DFT results

## Cu2CdSiS4 (space group Pmn21), Pt substituting for Si, 1 in 4
DFT-r2SCAN results
substitution energy E_sub: 2.94 eV

## AgNiTe2 (space group R-3m, rhombohedral), Co_Ag, 1 in every 7 substituted
PET-OMat-S (machine-learned potential) results
substitution energy E_sub: 0.57 eV

## Ti3Pd5 (space group P4/mmm), Sn substituting for Pd (next to 2 Pd and 8 Ti), 1 in 20
DFT-r2SCAN results
substitution energy E_sub: 0.27 eV

## Sr2SnSe4 (space group Ama2, orthorhombic), P_Se (4-fold site), 1 in every 16 substituted
PET-OMat-S (machine-learned potential) results
substitution energy E_sub: 2.24 eV

## La3InO (space group R-3m), Tl substituting for In, 1 in 7
PET-OMAD-S (machine-learned potential) results
substitution energy E_sub: 0.20 eV

## Ge3Si (space group C2), Al substituting for Si (next to 3 Ge and 1 Si), 1 in 6
rSCAN results
remark: doubtful: it includes the strain energy of another functional's geometry
substitution energy E_sub: 0.46 eV

## MgP2H10O10 (space group P-1, triclinic), Ge_P, 1 in every 4 substituted
mBEEF results
remark: doubtful: it includes the strain energy of another functional's geometry
substitution energy E_sub: 4.05 eV

## AgGa2Se4 (space group I-4, tetragonal), Ge_Ga (site 1 of 2), 1 in every 10 substituted
DFT-PBEsol results
substitution energy E_sub: 0.12 eV

## In4P2AsSb (space group Cm, monoclinic), Se_As (site 2 of 2), 1 in every 4 substituted
r2SCAN+D3(BJ) results
remark: doubtful
substitution energy E_sub: 0.05 eV

## CaYAuSeTe2 (space group Cmcm), Hg substituting for Au, 1 in 6
r2SCAN+rVV10 results
substitution energy E_sub: 1.04 eV

## ScRh2Si2 (space group I4/mmm), Ni substituting for Rh, 1 in 10
DFT-PBEsol results
substitution energy E_sub: 0.79 eV

## ZnCd3Se4 (space group P-43m, cubic), Hg_Zn, 1 in every 4 substituted
SevenNet-0+D3(BJ) (machine-learned potential) results
substitution energy E_sub: 0.98 eV